Computed values

- bare Rh(111), surface Rh atom (bonded to 9 Rh, and to Cl of the adsorbate; level with the adsorbate-free surface's top heavy atom; one of 3 alike) beside adsorbed atomic Cl, coverage 1.01 per nm²: RPBE ΔSCF on r2SCAN+rVV10 geometries binding energy E_b of the rhodium 3d5/2 level with respect to the Fermi energy after calibration to one experimental line 306.87 eV, Rh 3d5/2 relative binding energy (substrate line set to zero) -0.35 eV